Computed values

## perovskite BaTiO3:Sr,Hf (4 Sr_Ba + 4 Hf_Ti per 8 f.u.), one SQS supercell, lattice and ions fully relaxed
PBEsol results
remark: not checked against measurements
energy measured from the phase-separated perovskites 0.5 BaTiO3 + 0.5 SrHfO3: 54.9 meV per formula unit